Task: estimate the PET-MAD-S 1.6 (machine-learned potential) result for K2TlInSb2 (space group Cm) (remark: without LO-TO splitting).
Answer: highest zone-center phonon 151 cm-1

Task: estimate the PBEsol result for Ni5SnP (space group P4/mmm) (remark: without LO-TO splitting).
Answer: highest zone-center phonon 390 cm-1

Q: What does PBEsol give for ordered PbTe0.5S0.5 (space group P4/mmm) (remark: without LO-TO splitting)?
A: The highest zone-center phonon is 95 cm-1.

Task: estimate the MACE-MPA-0 (machine-learned potential) result for Fe3Co3Pt2Ni2 (space group P4mm) (remark: without LO-TO splitting).
Answer: highest zone-center phonon 248 cm-1